Calculated properties

Crystal & Space group & System & Functional & Remark & Result \\
\hline
rhombohedral Nb$_{2}$WTiC$_{4}$ & R3m & (11$\bar{2}$0) facet, 4.6 Å thick & r²SCAN & - & electronic DOS in a window of about ±0.2 eV centered on the Fermi energy 0.456 states/eV per atom \\
V$_{2}$NaScO$_{7}$ & C2 & - & GGA-PBEsol & - & ΔE$_{f}$ -2.71 eV atom⁻¹ \\
Hf$_{2}$Ge & I4/mcm & Au$_{\mathrm{Hf}}$ defect, 1/16 substitution & r2SCAN+SOC & - & electronic DOS in a window of about ±0.4 eV centered on the Fermi energy 0.508 states/eV per atom \\
Bi$_{3}$Te$_{2}$Se$_{2}$ & C2/m & Br$_{\mathrm{Se}}$ defect, 10% Br substitution & GGA-PBEsol & - & lattice parameter a 14.09 Å; cell parameter along the b axis 4.401 Å; lattice constant c 7.364 Å; average nearest-neighbor distance at the 5-coordinate dopant site 3.180 Å; relative change in volume per atom 0.842 % \\
SnAu$_{9}$ & C2/m & (010)-oriented surface, film 6.2 angstroms in thickness & GGA-PBEsol & - & surface energy γ 1.04 J/m2 \\
RbCaCl3 & P4/mbm & (101) surface, 6.5 Å film & HSE & - & CBM depth below vacuum 1.20 eV \\
WTaC$_{2}$ & P$\bar{6}$m2 & (11$\bar{2}$0)-oriented surface, film 7.4 angstroms in thickness & SOGGA & doubtful: it includes the strain energy of another functional's geometry & surface energy γ 3.57 J/m2 \\
Sn$_{2}$Hf$_{6}$Ge & P$\bar{6}$2m & - & GGA-PBEsol & - & average volume per atom 20.7 Å^3/atom \\
Ag$_{3}$Pt & P$\bar{6}$m2 & Ga$_{\mathrm{Pt}}$ defect, 1/9 substitution & r2SCAN+rVV10 & doubtful: it includes the strain energy of another functional's geometry & substitution energy -0.37 eV \\
Hf$_{2}$Ni$_{4}$ZnIn & - & (10-10) film, about 7 Å thick, with platinum in place of the outermost nickel & vdW-DF-cx & - & electronic DOS in a window of about ±0.2 eV centered on the Fermi energy 0.743 states/eV per atom \\
MnMg$_{2}$Cl$_{6}$ & C2/m & isolated sheet, number of layers: 1 & vdW-DF-C09 & - & largest local magnetic moment (spin contribution) 4.594 Bohr magnetons \\
BiY$_{3}$O$_{6}$ & R$\bar{3}$ & In$_{\mathrm{Y}}$ defect, 1/12 substitution & HSEsol & - & calculated largest spacing between adjacent energy levels near the Fermi level 3.587 eV; calculated HOMO-LUMO gap 3.587 eV \\